Q: What does r²SCAN+D4 give for ordered InSe0.25S0.75 (P1) ((001) in-plane biaxial strain of -1.5%)?
A: The hole effective mass (harmonic mean over directions) is 0.360 m_e.